inward migration of N at the (0001) surface of ferromagnetic Co, θ_N = 10.5 nm⁻² (5 atoms/cell), least-bound atom, IS: lowest subsurface minimum at depth ≤ 2.15 Å, FS: lowest minimum at depth 2.15–4.3 Å, rest of the adlayer still adsorbed
functional: r²SCAN+rVV10 + harmonic transition-state theory on rescaled rev-vdW-DF2 geometries and vibrations
remark: not checked against measurements; metastable, as a structure with another adatom moved lies lower
base-10 logarithm of the rate constant in s⁻¹ at 200 °C: -4.4
base-10 logarithm of the rate constant in s⁻¹ at 300 °C: -1.4
base-10 logarithm of the rate constant in s⁻¹ at 400 °C: 0.8

B out-diffusion at the Nb(110) surface, B areal density 1.6 nm⁻², from the energetically preferred site 2.15–4.3 Å below the surface to that in the top 2.15 Å
functional: RPBE + harmonic transition-state theory on rescaled rev-vdW-DF2 geometries and vibrations
remark: not checked against measurements
base-10 logarithm of the rate constant in s⁻¹ at 200 °C: 1.1
base-10 logarithm of the rate constant in s⁻¹ at 300 °C: 3.2
base-10 logarithm of the rate constant in s⁻¹ at 400 °C: 4.7

outward H diffusion at the (100) surface of ferromagnetic Ni, H coverage 1.8 nm⁻², lowest-energy subsurface site (depth ≤ 2.15 Å) → lowest-energy adsorption site, no tunneling correction
functional: BEEF-vdW + harmonic transition-state theory on rescaled rev-vdW-DF2 geometries and vibrations
remark: the same calculation in rev-vdW-DF2 missed its lab check
base-10 logarithm of the rate constant in s⁻¹ at 200 °C: 9.2
base-10 logarithm of the rate constant in s⁻¹ at 300 °C: 9.9
base-10 logarithm of the rate constant in s⁻¹ at 400 °C: 10.4

P ingress at the Si-terminated (110) face of Mo3Si, 1.5 × 10¹⁴ P atoms/cm², from the preferred adsorption site to the preferred site up to 2.15 Å below the surface
functional: rev-vdW-DF2 + harmonic transition-state theory
remark: not checked against measurements; the saddle leads to a state with a displaced host atom
base-10 logarithm of the rate constant in s⁻¹ at 200 °C: -19.4
base-10 logarithm of the rate constant in s⁻¹ at 300 °C: -13.9
base-10 logarithm of the rate constant in s⁻¹ at 400 °C: -10.0

C diffusion away from the bulk at the Si-terminated ZrSi2(021) surface, a, b, c with c < a < b, 1.6 atoms of C per nm², segregation from the most stable site ≤ 2.58 Å deep to the most stable surface site
functional: r²SCAN+rVV10 + harmonic transition-state theory on rescaled rev-vdW-DF2 geometries and vibrations
remark: not checked against measurements; a host atom moved far off its site
base-10 logarithm of the rate constant in s⁻¹ at 200 °C: 1.1
base-10 logarithm of the rate constant in s⁻¹ at 300 °C: 3.2
base-10 logarithm of the rate constant in s⁻¹ at 400 °C: 4.6

H diffusion away from the bulk at the Al-terminated NiAl(100) surface, 1.5 H atoms per nm², from the lowest-energy site 2.15–4.3 Å below the surface to the lowest-energy site up to 2.15 Å below it, without tunneling
functional: BEEF-vdW + harmonic transition-state theory on rescaled rev-vdW-DF2 geometries and vibrations
remark: not checked against measurements
base-10 logarithm of the rate constant in s⁻¹ at 200 °C: 8.7
base-10 logarithm of the rate constant in s⁻¹ at 300 °C: 9.5
base-10 logarithm of the rate constant in s⁻¹ at 400 °C: 10.1

non-crystalline GeS2, reaction S-S + HBr → S-Br + H-S of one molecule with one S-S bond, at one 2.06 Å bond picked for a low product, with the attacked S bonded to 1 S and 1 Ge, and the leaving S to 1 S and 1 Ge at an angle of 114° to the bond
functional: transition-state theory on r²SCAN+rVV10
remark: not checked against measurements; a learned potential made the glass; may be several orders of magnitude too high; no tunnelling or back reaction
lg k at 25 °C (rate constant k in s⁻¹, reactant molecule already beside the bond): -19.2
log10 of the reaction rate per bond in s⁻¹ at 25 °C, in equilibrium with the gas at 1 bar: -19.2

S diffusion toward the bulk at the Mo(111) surface, 1.9 S/nm², surface → subsurface (2.15–4.3 Å), most stable sites
functional: BEEF-vdW + harmonic transition-state theory on rescaled rev-vdW-DF2 geometries and vibrations
remark: not checked against measurements; the saddle leads to a state with a displaced host atom
base-10 logarithm of the rate constant in s⁻¹ at 200 °C: -57.7
base-10 logarithm of the rate constant in s⁻¹ at 300 °C: -45.5
base-10 logarithm of the rate constant in s⁻¹ at 400 °C: -37.0

inward diffusion of F at the Cu(100) surface, the most weakly bound atom of an adsorbed layer of 5.1 F atoms/nm² (3 per cell), with the others left on the surface, from its most stable site on the surface to that 2.15 to 4.3 Å deep
functional: BEEF-vdW + harmonic transition-state theory on rescaled rev-vdW-DF2 geometries and vibrations
remark: not checked against measurements; a lower route may have been missed; the saddle leads to a state with another adatom moved
base-10 logarithm of the rate constant in s⁻¹ at 200 °C: -18.0
base-10 logarithm of the rate constant in s⁻¹ at 300 °C: -12.7
base-10 logarithm of the rate constant in s⁻¹ at 400 °C: -9.0

inward diffusion of Cl at the Al-terminated θ-CuAl2(001) surface, 1.4 Cl atoms/nm², from its most stable site up to 2.15 Å deep to that 2.15 to 5 Å deep
functional: r²SCAN+rVV10 + harmonic transition-state theory on rescaled rev-vdW-DF2 geometries and vibrations
remark: not checked against measurements
base-10 logarithm of the rate constant in s⁻¹ at 200 °C: 5.6
base-10 logarithm of the rate constant in s⁻¹ at 300 °C: 6.8
base-10 logarithm of the rate constant in s⁻¹ at 400 °C: 7.7

SiN:H (Si-rich, amorphous, H content 13 at.%, model Si52N56H16), reaction Si-H + HCl → Si-Cl + H2 of one molecule with one Si-H bond, at a representative 1.49 Å bond, Si site with 1 H, 1 N and 2 Si, departing H bonded to 1 Si
functional: transition-state theory on r²SCAN+rVV10
remark: not checked against measurements; the glass is a bond-switching model; may be several orders of magnitude too high; no tunnelling or back reaction
lg k at 25 °C (rate constant k in s⁻¹, reactant molecule already beside the bond): -11.8
log10 of the reaction rate per bond in s⁻¹ at 25 °C, in equilibrium with the gas at 1 bar: -18.1

B ingress at the Si-terminated (011) face of PtSi, axis order b < a < c, 1.3 nm⁻² of B, most stable site (depth ≤ 2.37 Å) to most stable site (depth 2.37–4.73 Å)
functional: RPBE + harmonic transition-state theory on rescaled rev-vdW-DF2 geometries and vibrations
remark: not checked against measurements; a host atom moved far off its site
base-10 logarithm of the rate constant in s⁻¹ at 200 °C: -0.3
base-10 logarithm of the rate constant in s⁻¹ at 300 °C: 2.1
base-10 logarithm of the rate constant in s⁻¹ at 400 °C: 3.7

C out-diffusion at the Al/Ru-terminated RuAl(110) surface, C areal density 1.3 nm⁻², from the energetically preferred site 2.15–4.3 Å below the surface to that in the top 2.15 Å
functional: RPBE + harmonic transition-state theory on rescaled rev-vdW-DF2 geometries and vibrations
remark: not checked against measurements
base-10 logarithm of the rate constant in s⁻¹ at 200 °C: -0.5
base-10 logarithm of the rate constant in s⁻¹ at 300 °C: 1.9
base-10 logarithm of the rate constant in s⁻¹ at 400 °C: 3.6

inward diffusion of P at the Si-terminated NbSi2(10-12) surface, 1.0 P atoms/nm², from its most stable site on the surface to that up to 2.15 Å deep
functional: BEEF-vdW + harmonic transition-state theory on rescaled rev-vdW-DF2 geometries and vibrations
remark: not checked against measurements; the saddle leads to a state with a displaced host atom
base-10 logarithm of the rate constant in s⁻¹ at 200 °C: -26.5
base-10 logarithm of the rate constant in s⁻¹ at 300 °C: -19.7
base-10 logarithm of the rate constant in s⁻¹ at 400 °C: -14.9

inward diffusion of H at the Ni-terminated δ-Ni2Si(100) surface, axes b < a < c, the most weakly bound atom of an adsorbed layer of 9.6 H atoms/nm² (5 per cell), with the others left on the surface, from its most stable site on the surface to that up to 2.15 Å deep, no tunneling
functional: r²SCAN+rVV10 + harmonic transition-state theory on rescaled rev-vdW-DF2 geometries and vibrations
remark: not checked against measurements; metastable, as a structure with two adatoms bonded lies lower
base-10 logarithm of the rate constant in s⁻¹ at 200 °C: -1.1
base-10 logarithm of the rate constant in s⁻¹ at 300 °C: 1.4
base-10 logarithm of the rate constant in s⁻¹ at 400 °C: 3.1

non-crystalline Hf2Si2O5N2, reaction Si-O + HCl → Si-Cl + H-O of one molecule with one Si-O bond, for one representative 1.67 Å Si–O bond, attacked Si coordinated by 2 O and 2 N, leaving O by 2 Si, Si–O–Si angle 129°
functional: transition-state theory on r²SCAN+rVV10
remark: not checked against measurements; a learned potential made the glass; other bonds change too; may be several orders of magnitude too high; the search is unsure in glasses with a metal; the highest of 2 saddles; rough, as the saddle's unstable mode wasn't resolved; no tunnelling or back reaction
lg k at 25 °C (rate constant k in s⁻¹, reactant molecule already beside the bond): 9.0
log10 of the reaction rate per bond in s⁻¹ at 25 °C, in equilibrium with the gas at 1 bar: -24.7

outward diffusion of N at the stepped Ir(211) surface, the most weakly bound atom of an adsorbed layer of 5.5 N atoms/nm² (4 per cell), with the others left on the surface, from its most stable site 2.15 to 4.3 Å deep to that up to 2.15 Å deep
functional: rev-vdW-DF2 + harmonic transition-state theory
remark: not checked against measurements
base-10 logarithm of the rate constant in s⁻¹ at 200 °C: -4.2
base-10 logarithm of the rate constant in s⁻¹ at 300 °C: -1.1
base-10 logarithm of the rate constant in s⁻¹ at 400 °C: 1.0

inward diffusion of O at the Si-terminated (011) surface of RhSi in the MnP structure, b<a<c axes, the most weakly bound of 4 adsorbed O atoms per cell (5.1 atoms/nm²), the others staying on the surface, from the minimum-energy site at the surface to the minimum-energy site in the 0–2.15 Å depth range
functional: r²SCAN+rVV10 + harmonic transition-state theory on rescaled rev-vdW-DF2 geometries and vibrations
remark: not checked against measurements; metastable, as a structure with a displaced host atom lies lower; the saddle leads to a state with a displaced host atom
base-10 logarithm of the rate constant in s⁻¹ at 200 °C: -8.5
base-10 logarithm of the rate constant in s⁻¹ at 300 °C: -4.7
base-10 logarithm of the rate constant in s⁻¹ at 400 °C: -2.1

BSG (Si30B8O72, B:Si = 4:15), reaction B-O + H2 → B-H + H-O of one molecule with one B-O bond, at a single typical bond 1.37 Å long, where the attacked boron has 3 B–O bonds and the leaving oxygen has 1 O–B and 1 O–Si bonds 118° apart
functional: transition-state theory on r²SCAN+rVV10
remark: not checked against measurements; the glass is a bond-switching model; may be several orders of magnitude too high; the attacked bond doesn't fully break; no tunnelling or back reaction
lg k at 25 °C (rate constant k in s⁻¹, reactant molecule already beside the bond): -13.8
log10 of the reaction rate per bond in s⁻¹ at 25 °C, in equilibrium with the gas at 1 bar: -30.1